## silver copper aluminum selenide (AgCuAl2Se4) (I-42m, #121), (100) surface, 14.0 Å film
LDA results
remark: doubtful: it includes the strain energy of another functional's geometry
surface energy: 1.1 J/m2